Relaxed structures from a DFT study of interstitial Ru at the 90° Shockley partial in Si (Fd-3m)

They can include metastable forms and reference structures, such as a clean host or a free molecule. Learned potentials proposed many of the starting structures, and made any amorphous part.

The defect in the dipole's cell (RuSi576, charge +2, net moment 0.3 μB), relaxed in r2SCAN:
577
Lattice="18.8433 -18.9121 -0.0004 21.0148 18.9121 -0.0003 0 0 15.3992" pbc="T T T"
Si 16.441 -13.002 0.04
Si 23.08 -12.989 0.046
Si 18.66 -12.21 0.037
Si 25.255 -12.152 0.043
Si 11.928 -9.844 0.029
Si 18.633 -9.848 0
Si 25.232 -9.814 0
Si 7.476 -6.646 0.048
Si 9.708 -5.785 0.045
Si 31.867 -2.885 0.045
Si 35.84 0.384 0.047
Si 30.669 3.484 0.027
Si 30.694 5.868 0.023
Si 32.938 6.67 0.036
Si 26.253 9.067 0.006
Si 28.49 9.871 0.031
Si 15.181 12.156 0.03
Si 21.763 12.203 0.028
Si 17.375 12.938 0.004
Si 23.975 12.997 0.041
Si 17.306 15.272 0.018
Si 21.001 -16.153 0.09
Si 16.536 -15.363 0.077
Si 9.699 -3.371 0.066
Si 5.074 -2.747 0.099
Si 38.056 -0.407 0.085
Si 35.337 2.721 0.08
Si 8.642 2.894 0.131
Si 4.337 3.569 0.098
Si 23.879 15.358 0.076
Si 19.459 16.139 0.057
Si 4.736 -0.392 0.249
Si 2.478 0.401 0.169
Si 9.089 0.617 0.53
Si 32.617 -0.602 0.927
Si 11.359 0.624 1.426
Si 15.746 -0.401 1.699
Si 24.688 0.404 1.745
Si 13.152 -3.476 1.826
Si 19.903 -3.55 1.842
Si 15.452 -2.747 1.827
Si 22.141 -2.742 1.841
Si 22.422 -0.391 1.778
Si 28.902 -0.437 1.804
Si 18.009 0.387 1.767
Si 18.284 2.737 1.826
Si 11.771 2.906 1.787
Si 20.519 3.541 1.843
Si 13.987 3.59 1.809
Si 15.271 -9.87 1.925
Si 21.945 -9.844 1.924
Si 28.52 -9.798 1.877
Si 17.507 -9.077 1.918
Si 24.144 -9.032 1.92
Si 30.739 -6.785 1.879
Si 17.552 -6.707 1.881
Si 24.172 -6.685 1.889
Si 13.086 -5.856 1.879
Si 19.787 -5.913 1.877
Si 26.382 -5.905 1.876
Si 26.458 -3.559 1.864
Si 28.672 -2.809 1.892
Si 34.793 -0.612 1.866
Si 24.962 2.754 1.851
Si 27.248 3.511 1.87
Si 14.05 5.929 1.85
Si 20.631 5.9 1.876
Si 27.325 5.887 1.904
Si 16.257 6.692 1.871
Si 22.861 6.697 1.889
Si 9.683 6.798 1.867
Si 16.284 9.036 1.908
Si 22.901 9.061 1.921
Si 11.904 9.807 1.873
Si 18.484 9.833 1.916
Si 25.129 9.852 1.934
Si 18.456 12.185 1.949
Si 17.682 -16.154 2.001
Si 19.882 -15.355 2.006
Si 19.776 -12.998 1.966
Si 15.272 -12.255 1.954
Si 21.977 -12.2 1.964
Si 10.811 -9.022 1.955
Si 10.828 -6.618 1.958
Si 32.915 -5.978 1.952
Si 6.321 -5.881 1.978
Si 32.897 -3.629 2.02
Si 6.25 -3.511 2.013
Si 35.101 -2.921 1.971
Si 8.471 -2.649 2.026
Si 31.714 2.727 2.015
Si 5.433 2.767 2.033
Si 34.064 3.414 1.981
Si 7.564 3.659 2.042
Si 34.046 5.826 1.961
Si 7.503 5.991 1.973
Si 29.579 6.658 1.963
Si 29.601 9.055 1.96
Si 25.111 12.222 1.962
Si 20.65 12.988 1.958
Si 20.549 15.344 1.991
Si 22.742 16.147 2.008
Si 1.408 -0.406 2.089
Si 39.01 0.398 2.061
Si 5.805 0.421 2.198
Si 31.077 0.46 2.267
Si 8.085 -0.313 2.389
Si 12.377 -0.308 3.422
Si 14.672 0.399 3.601
Si 12.03 -2.649 3.743
Si 19.087 -0.407 3.7
Si 25.599 -0.398 3.728
Si 21.342 0.402 3.714
Si 27.809 0.376 3.694
Si 14.996 2.743 3.727
Si 10.769 3.755 3.737
Si 18.623 -9.858 3.847
Si 25.221 -9.828 3.848
Si 14.162 -9.056 3.845
Si 20.839 -9.063 3.843
Si 27.42 -9.053 3.804
Si 14.197 -6.673 3.807
Si 20.874 -6.703 3.809
Si 27.423 -6.733 3.798
Si 29.641 -6.054 3.793
Si 16.451 -5.909 3.8
Si 23.087 -5.9 3.807
Si 29.659 -3.748 3.794
Si 16.555 -3.545 3.758
Si 23.185 -3.545 3.778
Si 18.817 -2.759 3.763
Si 25.399 -2.752 3.776
Si 28.316 2.705 3.827
Si 21.603 2.755 3.768
Si 17.218 3.528 3.754
Si 23.858 3.549 3.78
Si 17.324 5.885 3.792
Si 23.966 5.913 3.813
Si 10.774 6.059 3.78
Si 12.994 6.735 3.778
Si 19.54 6.684 3.805
Si 26.213 6.693 3.832
Si 19.578 9.042 3.838
Si 12.998 9.056 3.801
Si 15.195 9.829 3.831
Si 21.79 9.842 3.849
Si 20.998 -16.156 3.937
Si 16.507 -15.379 3.905
Si 16.425 -13.014 3.881
Si 23.075 -12.995 3.895
Si 18.646 -12.222 3.881
Si 25.25 -12.162 3.891
Si 11.924 -9.854 3.874
Si 7.476 -6.645 3.899
Si 9.709 -5.786 3.895
Si 9.7 -3.371 3.916
Si 5.074 -2.748 3.949
Si 37.85 -0.419 3.939
Si 35.521 0.348 3.93
Si 35.293 2.72 3.898
Si 4.334 3.564 3.946
Si 30.678 5.852 3.921
Si 32.929 6.655 3.889
Si 26.251 9.07 3.858
Si 28.489 9.872 3.886
Si 15.168 12.167 3.874
Si 21.763 12.203 3.88
Si 17.355 12.96 3.886
Si 23.976 12.995 3.892
Si 17.284 15.303 3.949
Si 23.878 15.355 3.927
Si 19.437 16.15 3.92
Si 31.773 -2.843 3.953
Si 2.482 0.4 4.015
Si 8.643 2.894 3.98
Si 30.637 3.458 3.968
Si 4.739 -0.394 4.097
Si 31.148 -0.6 4.393
Si 9.089 0.616 4.38
Si 11.36 0.623 5.276
Si 28.963 -0.645 5.42
Si 15.752 -0.402 5.552
Si 18.017 0.385 5.624
Si 11.771 2.906 5.637
Si 28.516 -9.801 5.727
Si 30.734 -6.791 5.726
Si 17.555 -6.699 5.731
Si 24.15 -6.711 5.736
Si 13.088 -5.858 5.729
Si 19.787 -5.909 5.73
Si 26.354 -5.948 5.719
Si 26.404 -3.617 5.699
Si 13.154 -3.477 5.676
Si 19.896 -3.549 5.698
Si 28.61 -2.933 5.691
Si 15.455 -2.747 5.678
Si 22.128 -2.744 5.702
Si 22.363 -0.39 5.668
Si 24.591 0.422 5.663
Si 18.285 2.735 5.678
Si 24.935 2.764 5.72
Si 20.519 3.539 5.698
Si 27.221 3.526 5.747
Si 13.987 3.59 5.658
Si 14.049 5.929 5.7
Si 20.631 5.899 5.729
Si 16.256 6.693 5.717
Si 22.861 6.695 5.743
Si 9.681 6.795 5.717
Si 11.901 9.805 5.725
Si 17.663 -16.154 5.836
Si 19.868 -15.361 5.847
Si 13.078 -13.02 5.814
Si 19.767 -13.004 5.811
Si 15.306 -12.217 5.804
Si 21.968 -12.211 5.811
Si 21.934 -9.856 5.773
Si 15.287 -9.845 5.774
Si 17.519 -9.063 5.767
Si 24.131 -9.052 5.768
Si 10.812 -9.025 5.804
Si 10.83 -6.621 5.807
Si 32.911 -5.979 5.798
Si 6.321 -5.882 5.83
Si 34.986 -2.775 5.846
Si 34.16 3.518 5.835
Si 27.314 5.897 5.766
Si 7.501 5.989 5.823
Si 29.569 6.668 5.834
Si 16.282 9.039 5.751
Si 22.901 9.06 5.773
Si 29.599 9.061 5.819
Si 18.484 9.829 5.767
Si 25.129 9.851 5.788
Si 18.455 12.18 5.803
Si 25.111 12.222 5.815
Si 20.646 12.995 5.805
Si 20.548 15.354 5.841
Si 32.851 -3.644 5.856
Si 6.25 -3.511 5.862
Si 8.472 -2.649 5.876
Si 1.376 -0.407 5.906
Si 34.56 -0.433 5.949
Si 38.962 0.394 5.863
Si 31.927 2.69 5.871
Si 5.431 2.766 5.881
Si 7.563 3.658 5.891
Si 22.741 16.15 5.854
Si 5.803 0.42 6.046
Si 8.085 -0.313 6.239
Si 32.287 0.347 6.168
Si 12.379 -0.309 7.271
Si 28.018 0.324 7.395
Si 25.736 -0.398 7.519
Si 14.673 0.4 7.452
Si 27.422 -6.737 7.646
Si 29.642 -6.058 7.644
Si 29.649 -3.755 7.627
Si 16.554 -3.544 7.613
Si 23.201 -3.536 7.629
Si 18.815 -2.758 7.622
Si 12.031 -2.65 7.592
Si 25.42 -2.745 7.617
Si 19.076 -0.406 7.573
Si 21.326 0.403 7.603
Si 14.994 2.744 7.578
Si 28.382 2.672 7.631
Si 21.598 2.754 7.63
Si 17.216 3.529 7.603
Si 23.851 3.553 7.649
Si 10.769 3.756 7.587
Si 17.322 5.886 7.639
Si 10.774 6.06 7.63
Si 12.995 6.735 7.629
Si 16.446 -12.992 7.734
Si 23.071 -12.997 7.743
Si 18.662 -12.207 7.733
Si 25.247 -12.165 7.741
Si 11.927 -9.848 7.727
Si 18.632 -9.846 7.698
Si 25.219 -9.831 7.698
Si 14.167 -9.052 7.696
Si 20.847 -9.055 7.694
Si 27.418 -9.056 7.655
Si 14.198 -6.671 7.66
Si 20.882 -6.695 7.66
Si 16.453 -5.908 7.653
Si 23.096 -5.894 7.657
Si 9.711 -5.787 7.745
Si 30.707 5.814 7.75
Si 23.963 5.915 7.673
Si 19.538 6.683 7.656
Si 26.211 6.693 7.693
Si 32.943 6.665 7.739
Si 19.576 9.041 7.688
Si 13 9.056 7.651
Si 26.252 9.07 7.714
Si 15.199 9.825 7.677
Si 21.787 9.845 7.698
Si 28.489 9.874 7.742
Si 15.174 12.159 7.71
Si 21.76 12.207 7.726
Si 17.35 12.986 7.72
Si 23.973 13.001 7.74
Si 20.988 -16.156 7.781
Si 16.545 -15.353 7.764
Si 7.477 -6.644 7.752
Si 9.702 -3.372 7.764
Si 31.78 -2.887 7.8
Si 5.073 -2.744 7.796
Si 37.943 -0.401 7.816
Si 2.452 0.397 7.848
Si 35.692 0.404 7.821
Si 35.345 2.76 7.766
Si 8.643 2.895 7.829
Si 30.712 3.401 7.772
Si 4.327 3.561 7.792
Si 17.255 15.339 7.755
Si 23.878 15.361 7.774
Si 19.429 16.155 7.765
Si 4.72 -0.392 7.936
Si 31.324 -0.608 8.172
Si 9.094 0.619 8.226
Si 11.362 0.625 9.124
Si 29.1 -0.604 9.22
Si 15.743 -0.402 9.408
Si 26.447 -3.585 9.543
Si 13.152 -3.477 9.528
Si 28.662 -2.889 9.531
Si 15.451 -2.747 9.53
Si 22.445 -0.391 9.512
Si 18.004 0.388 9.485
Si 24.72 0.4 9.487
Si 18.278 2.738 9.532
Si 11.771 2.907 9.487
Si 13.985 3.593 9.51
Si 15.293 -9.837 9.626
Si 21.943 -9.846 9.624
Si 28.518 -9.801 9.577
Si 17.525 -9.057 9.619
Si 24.141 -9.04 9.618
Si 30.743 -6.791 9.575
Si 17.562 -6.693 9.583
Si 24.168 -6.695 9.586
Si 32.93 -6.002 9.643
Si 13.087 -5.858 9.58
Si 19.795 -5.904 9.582
Si 26.374 -5.924 9.567
Si 19.909 -3.544 9.551
Si 22.148 -2.739 9.554
Si 24.976 2.751 9.559
Si 20.512 3.54 9.552
Si 27.272 3.486 9.568
Si 14.047 5.932 9.552
Si 20.628 5.898 9.579
Si 27.337 5.87 9.606
Si 16.256 6.692 9.566
Si 22.856 6.7 9.595
Si 9.681 6.795 9.567
Si 16.284 9.035 9.597
Si 22.899 9.063 9.621
Si 11.903 9.805 9.576
Si 18.481 9.839 9.61
Si 25.126 9.857 9.635
Si 18.451 12.194 9.639
Si 17.682 -16.145 9.697
Si 19.884 -15.353 9.703
Si 13.09 -13.009 9.667
Si 19.777 -12.996 9.665
Si 15.316 -12.208 9.656
Si 21.977 -12.202 9.663
Si 10.815 -9.025 9.656
Si 10.829 -6.62 9.659
Si 6.32 -5.875 9.676
Si 32.887 -3.674 9.688
Si 6.251 -3.506 9.709
Si 35.013 -2.773 9.685
Si 8.474 -2.648 9.723
Si 39.005 0.406 9.747
Si 31.961 2.678 9.715
Si 5.428 2.767 9.729
Si 34.181 3.533 9.69
Si 7.56 3.658 9.74
Si 7.501 5.99 9.673
Si 29.593 6.638 9.668
Si 29.608 9.043 9.662
Si 25.111 12.226 9.661
Si 20.647 12.995 9.654
Si 20.545 15.353 9.684
Si 22.741 16.151 9.703
Si 1.403 -0.402 9.777
Si 34.675 -0.421 9.777
Si 5.805 0.421 9.882
Si 32.423 0.345 9.955
Si 8.085 -0.312 10.08
Si 12.371 -0.308 11.122
Si 28.179 0.326 11.279
Si 14.663 0.4 11.303
Si 12.027 -2.65 11.443
Si 19.1 -0.405 11.413
Si 25.846 -0.399 11.389
Si 21.365 0.4 11.434
Si 14.991 2.744 11.428
Si 10.767 3.755 11.437
Si 18.637 -9.842 11.549
Si 25.228 -9.82 11.548
Si 14.169 -9.049 11.548
Si 20.854 -9.05 11.545
Si 27.427 -9.043 11.505
Si 14.2 -6.668 11.51
Si 20.892 -6.689 11.511
Si 27.438 -6.72 11.493
Si 29.659 -6.039 11.493
Si 16.455 -5.905 11.503
Si 23.109 -5.885 11.508
Si 29.69 -3.728 11.47
Si 16.558 -3.542 11.462
Si 23.226 -3.527 11.48
Si 18.82 -2.755 11.469
Si 25.456 -2.735 11.467
Si 28.42 2.683 11.491
Si 21.61 2.754 11.471
Si 17.212 3.533 11.456
Si 23.867 3.545 11.481
Si 17.319 5.889 11.491
Si 23.968 5.911 11.513
Si 10.773 6.06 11.481
Si 12.992 6.74 11.482
Si 19.536 6.684 11.502
Si 26.216 6.689 11.523
Si 19.577 9.04 11.528
Si 12.997 9.062 11.507
Si 15.203 9.813 11.527
Si 21.788 9.844 11.546
Si 21 -16.15 11.637
Si 16.55 -15.351 11.62
Si 16.45 -12.99 11.587
Si 23.078 -12.989 11.595
Si 18.666 -12.204 11.585
Si 25.254 -12.156 11.592
Si 11.931 -9.846 11.579
Si 7.475 -6.641 11.595
Si 9.708 -5.785 11.594
Si 9.699 -3.37 11.615
Si 31.847 -2.917 11.634
Si 5.077 -2.745 11.644
Si 35.351 2.756 11.624
Si 30.742 3.388 11.628
Si 4.337 3.569 11.646
Si 30.722 5.808 11.6
Si 32.951 6.668 11.592
Si 26.253 9.069 11.553
Si 28.489 9.877 11.577
Si 15.184 12.142 11.559
Si 21.765 12.205 11.573
Si 17.357 12.979 11.568
Si 23.977 12.998 11.588
Si 17.271 15.333 11.597
Si 23.883 15.358 11.62
Si 19.442 16.152 11.617
Si 37.956 -0.404 11.686
Si 2.503 0.407 11.695
Si 35.694 0.399 11.699
Si 8.639 2.895 11.679
Si 4.751 -0.39 11.785
Si 31.526 -0.619 11.927
Si 9.083 0.617 12.077
Si 11.353 0.623 12.975
Si 29.339 -0.611 13.128
Si 15.745 -0.401 13.25
Si 18.008 0.389 13.32
Si 24.75 0.399 13.326
Si 11.768 2.905 13.337
Si 28.519 -9.795 13.429
Si 30.737 -6.769 13.438
Si 17.562 -6.695 13.432
Si 24.182 -6.682 13.436
Si 13.087 -5.856 13.43
Si 19.797 -5.903 13.43
Si 26.395 -5.908 13.417
Si 26.482 -3.565 13.397
Si 13.152 -3.476 13.376
Si 19.914 -3.543 13.397
Si 28.713 -2.864 13.387
Si 15.451 -2.746 13.378
Si 22.155 -2.736 13.398
Si 22.463 -0.389 13.354
Si 18.283 2.739 13.377
Si 24.977 2.754 13.401
Si 20.519 3.543 13.394
Si 27.26 3.512 13.4
Si 13.983 3.59 13.359
Si 14.048 5.929 13.4
Si 20.63 5.902 13.426
Si 27.33 5.889 13.443
Si 16.254 6.694 13.421
Si 22.86 6.698 13.439
Si 9.682 6.8 13.418
Si 11.899 9.82 13.433
Si 13.083 -13.025 13.521
Si 19.781 -12.991 13.517
Si 15.31 -12.217 13.509
Si 21.982 -12.196 13.515
Si 15.29 -9.843 13.477
Si 21.95 -9.839 13.475
Si 17.523 -9.06 13.469
Si 10.814 -9.02 13.504
Si 24.15 -9.03 13.469
Si 10.829 -6.617 13.508
Si 32.939 -6.03 13.494
Si 6.321 -5.88 13.526
Si 32.916 -3.711 13.536
Si 35.031 -2.794 13.532
Si 34.174 3.507 13.548
Si 7.503 5.993 13.524
Si 29.58 6.669 13.491
Si 16.283 9.038 13.455
Si 22.9 9.061 13.469
Si 29.602 9.062 13.499
Si 18.487 9.823 13.455
Si 25.129 9.852 13.482
Si 18.465 12.169 13.475
Si 25.11 12.222 13.511
Si 20.655 12.987 13.501
Si 20.562 15.343 13.529
Si 22.753 16.148 13.549
Si 17.687 -16.144 13.552
Si 19.887 -15.348 13.557
Si 6.248 -3.509 13.561
Si 8.47 -2.648 13.575
Si 1.453 -0.401 13.609
Si 34.646 -0.447 13.635
Si 39.081 0.416 13.567
Si 31.949 2.65 13.599
Si 5.432 2.769 13.582
Si 7.563 3.66 13.592
Si 5.802 0.422 13.746
Si 8.082 -0.313 13.938
Si 32.298 0.29 13.927
Si 12.373 -0.308 14.97
Si 14.668 0.4 15.149
Si 28.17 0.384 15.135
Si 19.089 -0.405 15.249
Si 25.849 -0.413 15.234
Si 16.556 -3.544 15.308
Si 23.224 -3.528 15.325
Si 18.817 -2.757 15.313
Si 25.458 -2.744 15.318
Si 12.028 -2.649 15.292
Ru 30.582 -0.829 15.298
Si 21.346 0.403 15.261
Si 14.993 2.744 15.276
Si 28.38 2.73 15.327
Si 21.608 2.755 15.316
Si 17.216 3.531 15.303
Si 23.866 3.549 15.325
Si 10.768 3.755 15.287
Si 17.322 5.888 15.341
Si 10.775 6.06 15.33
Si 12.994 6.735 15.329
Si 14.165 -9.051 15.396
Si 20.85 -9.052 15.394
Si 27.431 -9.032 15.357
Si 14.199 -6.67 15.359
Si 20.89 -6.692 15.359
Si 27.443 -6.704 15.351
Si 29.659 -6.001 15.36
Si 16.453 -5.907 15.351
Si 23.108 -5.886 15.356
Si 29.691 -3.664 15.379
Si 23.968 5.912 15.36
Si 19.538 6.687 15.354
Si 26.217 6.689 15.375
Si 19.576 9.044 15.385
Si 13.001 9.056 15.351
Si 15.201 9.822 15.387
Si 21.789 9.842 15.397
